Q: What does rev-vdW-DF2//r2SCAN+rVV10 give for the reaction O-H* + Ru(EtCp)2 → O-Ru(EtCp)* + EtCpH (Ru(EtCp)2 = bis(ethylcyclopentadienyl)ruthenium) at a full inhibitor layer of ethanol (bound by EtOH + OH* → C2H5O* + H2O; 3.4 per nm²), less one molecule per cell, on amorphous MoO3 with 4.1 OH per nm² (a model of molybdenum's native oxide) (1.46 nm² cell) (remark: not checked against measurements; a structure isn't fully relaxed; one patch of a glass that a learned potential made)?
A: The ΔE_rxn (separated reactants → separated products) is 0.73 eV.

Task: estimate the transition-state theory on optB88-vdW//r2SCAN+rVV10 result for the reaction [C5H9O2]* + HfCl4 → Cl* + [C5H9O2]HfCl3* at a full inhibitor layer of pivalic acid (bound by tBuCOOH → C5H9O2* + ½ H2; 3.4 per nm²) on clean Cu(111) (1.48 nm² supercell, gas pressure 10 Pa) (remark: not checked against measurements; a chelated product may be lower; a product has no bond to the surface, and might desorb; from a constrained structure, not a true saddle; the top may be a constrained point on the way into the layer; with estimated vibrations).
Answer: log10 of the back-reaction rate constant in s⁻¹ at 250 °C 1.5

Task: estimate the transition-state theory on optB88-vdW//r2SCAN+rVV10 result for MoOCl4 adsorbed on bare TiC(100) (1.21 nm² cell, gas at 10 Pa) (remark: not checked against measurements).
Answer: log10(equilibrium coverage) of the molecularly adsorbed species at 250 °C, as a fraction of sites and with reactions neglected 0.0

Task: estimate the r2SCAN+rVV10 result for H2 adsorbed on a full inhibitor layer of trimethoxy(propyl)silane (bound by Si(nPr)(OMe)3 → SiC5H13O2* + CH3O*; 1.3 per nm²) on bare C54 TiSi2(001) surface (lateral cell area: 1.57 nm²) (remark: this method missed its lab check on layers' densities and losses; the slab has a lower form).
Answer: E_ads of the molecule (negative = bound) -0.36 eV

Q: What does transition-state theory on r2SCAN+rVV10 give for the reaction Hf(MeCp)2Me2 → C14H19Hf* + H* (by C-H scission; Hf(MeCp)2Me2 = dimethylbis(methylcyclopentadienyl)hafnium) at a full inhibitor layer of butanethiol (bound by BuSH → C4H9S* + ½ H2; 5.7 per nm²) on clean Ru(0001) (1.57 nm² supercell, gas pressure 10 Pa) (remark: not checked against measurements; from a constrained structure, not a true saddle; with estimated vibrations)?
A: The log10 of the prefactor of the reaction from the adsorbed state in s⁻¹ at 250 °C is 11.2 and the log10 k_fwd (k_fwd in s⁻¹, adsorbed reactant) at 250 °C is -41.7.

Q: What does transition-state theory on optB88-vdW//r2SCAN+rVV10 give for an inhibitor layer of 1-hexene (bound by BuCHCH2 → BuCHCH2*) on clean Mo(110) (0.7 molecules per nm² in a 1.54 nm² surface cell) (remark: r2SCAN+rVV10 missed its lab check on layers' densities and losses; another form of the layer is likelier)?
A: The 150 °C rate constant for desorption as the intact molecule, as log10(k/s⁻¹) is -5.6, the 250 °C rate constant for desorption as the intact molecule, as log10(k/s⁻¹) is -0.9, the 350 °C rate constant for desorption as the intact molecule, as log10(k/s⁻¹) is 2.3 and the 450 °C rate constant for desorption as the intact molecule, as log10(k/s⁻¹) is 4.6.

Task: estimate the r2SCAN+rVV10 result for the reaction Hf(MeCp)2Me2 → C14H19Hf* + H* (by C-H scission; Hf(MeCp)2Me2 = dimethylbis(methylcyclopentadienyl)hafnium) at a full inhibitor layer of aniline (bound by aniline → C6H6N* + ½ H2; 2.7 per nm²), less one molecule per cell, on clean W(110) (lateral cell area: 1.48 nm²).
Answer: atoms-in-molecules (AIM) charge of the reacting W atom at the transition state 0.23 e, atoms-in-molecules (AIM) charge of the reacting C atom at the transition state -0.36 e and atoms-in-molecules (AIM) charge of the reacting H atom at the transition state -0.12 e

Q: What does transition-state theory on optB88-vdW//r2SCAN+rVV10 give for tricarbonyl(trimethylenemethane)ruthenium adsorbed on hydroxylated rutile SnO2(110), with 4.7 terminal OH and 4.7 bridging OH per nm² (1.29 nm² supercell, gas pressure 10 Pa) (remark: not checked against measurements; sensitive to the slab's thickness)?
A: The log10(equilibrium coverage) of the molecularly adsorbed species at 250 °C, as a fraction of sites and with reactions neglected is -7.7.

Q: What does rev-vdW-DF2//r2SCAN+rVV10 give for the reaction Hf(NMe2)4 → Hf(NMe2)3* + NMe2* (Hf(NMe2)4 = tetrakis(dimethylamido)hafnium) on bare W2N(001) with the tetragonal β-Mo2N structure (lateral cell area: 1.46 nm²) (remark: r2SCAN+rVV10 missed its lab check on barriers; its electronic state is in doubt; the saddle may be that of another motion; the slab has a lower form)?
A: The reaction barrier from the adsorbed state is 0.54 eV and the transition-state energy relative to the separated reactants is -3.55 eV.

Q: What does transition-state theory on r2SCAN+rVV10 give for the reaction Ru(tmm)(CO)3 → Ru(tmm)(CO)2* + CO* (Ru(tmm)(CO)3 = tricarbonyl(trimethylenemethane)ruthenium) at a full inhibitor layer of butylphosphonic acid (bound by BuPO3H2 → PC4H10O3* + ½ H2; 5.4 per nm²), less one molecule per cell, on clean Co(0001) (1.47 nm² supercell, gas pressure 10 Pa) (remark: not checked against measurements; from a constrained structure, not a true saddle; the inhibitors move aside, over an unknown barrier; the top may be a constrained point on the way into the layer; with estimated vibrations)?
A: The log10 of the prefactor of the reaction from the adsorbed state in s⁻¹ at 250 °C is 12.6 and the log10 k_fwd (k_fwd in s⁻¹, adsorbed reactant) at 250 °C is -26.2.

Q: What does transition-state theory on r2SCAN+rVV10 give for the reaction Ru(dmbd)(CO)3 → RuC9H10O3* (in which the surface's O-H bond parts; Ru(dmbd)(CO)3 = tricarbonyl(2,3-dimethylbutadiene)ruthenium) on hydroxylated monoclinic HfO2(-111), with 2.3 terminal OH and 2.3 bridging OH per nm² (1.31 nm² cell, gas at 10 Pa) (remark: this method missed its lab check on sticking probabilities)?
A: The Arrhenius activation energy for reaction from the adsorbed state (250 °C) is 0.74 eV, the log10 of the prefactor of the reaction from the adsorbed state in s⁻¹ at 250 °C is 11.8, the log10 k_fwd (k_fwd in s⁻¹, adsorbed reactant) at 250 °C is 4.7, the log10 of the back-reaction rate constant in s⁻¹ at 250 °C is 6.3 and the log10 of the site-normalised forward rate (s⁻¹) at 250 °C, reverse step neglected is -0.2.

Q: What does r2SCAN+rVV10 give for bis(ethylcyclopentadienyl)ruthenium adsorbed on a full inhibitor layer of 3-hexyne (bound by hexyne + H* → C6H11*; 2.7 per nm²), less one molecule per cell, on a-WO3 with 4.1 OH/nm² (W native oxide model) (lateral cell area: 1.46 nm²) (remark: one patch of a glass that a learned potential made)?
A: The minimum molecule–inhibitor H–H distance is 2.24 Å, the height of the precursor Ru atom above the topmost heavy atom of the undisturbed layer is 0.4 Å and the sum of the Bader net atomic charges over the adsorbed molecule is 0.02 e.

Task: estimate the r2SCAN+rVV10 result for bis(ethylcyclopentadienyl)ruthenium adsorbed on a full inhibitor layer of acetylacetone (enol) (bound by Hacac + OH* → C5H7O2* + H2O; 2.5 per nm²) on disordered RuO2/Ru(0001) with 3.8 OH nm⁻², a stand-in for ruthenium's native oxide (lateral cell area: 1.57 nm²) (remark: not checked against measurements; one patch of a glass that a learned potential made).
Answer: E_ads of the molecule (negative = bound) -1.37 eV

Q: What does transition-state theory on optB88-vdW//r2SCAN+rVV10 give for the reaction O-H* + GaMe3 → O-GaMe2* + CH4 (GaMe3 = trimethylgallium) at a full inhibitor layer of (dimethylamino)trimethylsilane (bound by SiMe3(NMe2) + H* → SiC3H9* + C2H7N; 2.8 per nm²) on amorphous SiO2 with 4.1 OH per nm² (1.45 nm² cell, gas at 10 Pa) (remark: not checked against measurements; one patch of a glass that a learned potential made; the slab has a lower form; with estimated vibrations)?
A: The log10 of net reaction events per site per second at 150 °C, disregarding competing reactions is -14.7, the log10 of net reaction events per site per second at 250 °C, disregarding competing reactions is -12.5 and the log10 of net reaction events per site per second at 350 °C, disregarding competing reactions is -10.9.

Q: What does HSE06-D3(BJ)//r2SCAN+rVV10 give for tetrakis(dimethylamido)hafnium adsorbed on a full inhibitor layer of aniline (bound by aniline → aniline*; 0.9 per nm²) on amorphous Al2O3 with a surface F density of 7.2 nm⁻² (lateral cell area: 1.11 nm²) (remark: not checked against measurements; one patch of a glass that a learned potential made; the slab has a lower form)?
A: The E_ads of the molecule (negative = bound) is -1.50 eV.

Q: What does optB88-vdW//r2SCAN+rVV10 give for the reaction O-H* + MoO2Cl2 → O-MoO2Cl* + HCl at a full inhibitor layer of acetylacetone (enol) (bound by Hacac + OH* → C5H7O2* + H2O; 2.8 per nm²) on OH-covered wurtzite CoO(0001) (5.7 bridging OH/nm²) as a model for the native oxide on Co (lateral cell area: 1.40 nm²) (remark: not checked against measurements; this method nearly closes the oxide's gap)?
A: The ΔE_rxn (separated reactants → separated products) is -0.95 eV.